Simulation summary

one-shot HSE06 on r2SCAN+rVV10 orbitals and geometries run on free-standing ZrO₂ slab (parent phase: monoclinic P21/c, orientation: (111), cation layers: 5), NH substituted for O on both faces, 4 per face per 49 Å² cell (remark: not checked against measurements) finished: surface formation energy (mean of both faces, relative to the crystal and free NH3 and H2O at 0 K) = 2.6 J/m2, total energy referenced to the monoclinic (P21/c) bulk crystal and isolated NH₃ and H₂O at T = 0 K = 812.0 meV per cation, substitution energy relative to the clean slab, per O replaced by NH, with NH₃ as reactant and H₂O as by-product (negative if exothermic) = 1.072 eV
PBEsol on r2SCAN+rVV10 geometries run on free-standing HfO₂ slab (parent phase: monoclinic P21/c, orientation: (010), cation layers: 6), biaxial strain ε = +3%, bare surfaces (remark: not checked against measurements) finished: surface formation energy (mean of both faces, relative to the equally strained crystal) = 1.7 J/m2, total energy minus that of the strain-free bulk P21/c structure = 529.5 meV per cation, bulk energy difference ΔE (equally strained parent crystal minus unstrained monoclinic P21/c) = 49.4 meV per cation, magnitude of the vacuum-level offset between the two faces = 0.00 eV
one-shot HSE06 on r2SCAN+rVV10 orbitals and geometries run on substrate-free Hf₀.₅Zr₀.₅O₂ film with a thickness of 8 cation layers, cut parallel to the (110) plane of the polar Pca21 crystal, [001] polar axis, Hf and Zr on alternating atomic planes, H₂O adsorbed on both surfaces at 5 per 37 Å² each (remark: the same calculation in r2SCAN+rVV10 missed its lab check) finished: surface formation energy (mean of both faces, relative to the crystal and free H2O at 0 K) = -0.7 J/m2, integral adsorption energy per H₂O, starting from the uncovered film (negative for exothermic uptake) = -1.050 eV